First-principles data

compound & space group & case & theory & remark & result \\
\hline
FeIr6Cu & P4/mmm, No. 123 & - & BLYP & doubtful & volume per atom 14.7 Å^3/atom \\
Cd8SeTe7 & Pmm2, No. 25 & - & HISS & - & electron effective mass m* 0.12 mₑ \\
Ba2GeF8 & C2/m, No. 12 & - & G0W0+BSE & - & binding energy Eb of the lowest-energy direct exciton 1.893 eV; E_opt (first bright exciton) 7.689 eV; n(589 nm) with excitonic effects 1.489 \\
SmCr2Si2 & I4/mmm, No. 139 & - & PBEsol & - & E_f -0.34 eV atom⁻¹ \\
Na2AgTlF6 & R3 & - & HSE06 & - & electron effective mass m* 0.60 mₑ \\
ZnAlSbSe & R3m, No. 160 & - & PBEsol+U & - & volume per atom 25.8 Å^3/atom \\
Ta5NbSi4 & P4/m, No. 83 & - & HSE06 & doubtful: it includes the strain energy of another functional's geometry & E_f -0.68 eV atom⁻¹ \\
Sr2TeSeV4O16 & C2/m, No. 12 & P = 4.5 GPa & PBEsol & - & hole eff. mass (directional harmonic avg.) 1.965 mₑ \\
Ru2AgCu5 & P3m1, No. 156 & - & LAK & - & volume per atom 13.8 Å^3/atom \\
Y2ScGaN4 & C2, No. 5 & - & MACE-MPA-0 (machine-learned potential) & - & volume per atom 13.0 Å^3/atom \\
MnGeO4 & C2/m, No. 12 & - & MS0 & doubtful: it includes the strain energy of another functional's geometry & E_f -1.84 eV atom⁻¹ \\
WNi2Si3 & Pmc2_1, No. 26 & - & PBEsol & - & DOS near EF (about ±0.4 eV) 0.246 states/eV per atom \\
Cu2AgInTiSe4 & P-42m, No. 111 & - & r²SCAN & - & electron effective mass m* 0.79 mₑ \\
ZnCdMnNbO6 & P1, No. 1 & FM ordering & HISS & - & largest atomic spin magnetic moment 3.468 μ_B \\
ZrPt2Ni & I4/mmm, No. 139 & - & PBEsol+DMFT & - & long-time d-shell moment in the paramagnet (maximum over sites) 0.173 μ_B; maximum equal-time d-shell moment 1.013 μ_B; quasiparticle mass renormalisation 1.319 \\
Ni4PtAl3 & P4/mmm, No. 123 & - & PET-OMat-S (machine-learned potential) & - & lowest optical phonon frequency at Γ (imaginary shown as negative) 120.2 cm⁻¹ \\
K4ThS4 & C2/m, No. 12 & - & SCAN & doubtful & hole eff. mass (directional harmonic avg.) 1.890 mₑ \\
Gd2S3-type Sc2O3 & - & - & PBEsol & - & θD from the mean sound velocity 654.8 K \\
PbMgS2 & I-42d, No. 122 & - & SCAN & - & calculated band gap 1.33 eV \\
Al5N3As2 & R3m, No. 160 & - & PET-OMAD-S (machine-learned potential) & - & elastic constant C11 121.2 GPa; elastic constant C12 61.49 GPa; elastic constant C13 48.07 GPa; elastic constant C33 177.3 GPa; elastic constant C44 -115.9 GPa \\
Fe2AlSi & P4/mmm & - & r²SCAN & - & volume per atom 10.8 Å^3/atom \\
Mn3NbZn8 & P3m1 & at 15 GPa & r²SCAN & - & a 4.800 Å; unit cell dimension c 7.798 Å; mass density 8.335 g cm⁻³; mean nearest-neighbor separation 2.489 Å; minimum first-shell distance around Mn 2.740 Å; longest Mn–X distance (X = first-shell neighbor) 2.984 Å \\
Hf3MoSe6 & R-3, No. 148 & - & r²SCAN & - & mass density 8.303 g cm⁻³; mean nearest-neighbor separation 2.642 Å; a 6.457 Å; unit cell dimension c 18.37 Å; first-shell ⟨d⟩ at the Hf site 2.720 Å \\
C2H8IN & C2/m, No. 12 & P = 3 GPa & r2SCAN+D3(BJ) & - & a 9.790 Å; unit-cell edge length b 9.310 Å; unit cell dimension c 5.181 Å; mass density 2.543 g cm⁻³; mean nearest-neighbor separation 1.184 Å; minimum first-shell distance around H 1.039 Å \\